ordered Sn0.6Ge0.4 (space group #5), Sb-on-Sn substitution (SbSn) (site 1 of 6), 1 in 18; PET-OMat-S (machine-learned potential); ΔE_sub 0.17 eV
Au4Ca3Ge2(001) surface (space group #12), 15.9 Å film; HSE06 hybrid DFT (remark: doubtful: it includes the strain energy of another functional's geometry); γ_surf 0.61 J/m^2